Computed values

When anatase TiO2 with 3 V for Ti and 1 Li for Ti in 16 formula units (lowest arrangement found, stress-free, space group P1, the ideal anatase cell's axes a ≤ b) is calculated with PBEsol on r2SCAN+rVV10 geometries (remark: not checked against measurements), the mean Born dynamical charge of lithium in the a direction is 1.25 e, the ⟨Z*$_{bb}$⟩ of Li is 1.25 e, the mean Li Born charge Z* parallel to the c axis is 1.31 e, the mean Born dynamical charge of oxygen in the a direction is -3.04 e, the ⟨Z*$_{bb}$⟩ of O is -2.94 e and the mean O Born charge Z* parallel to the c axis is -2.69 e.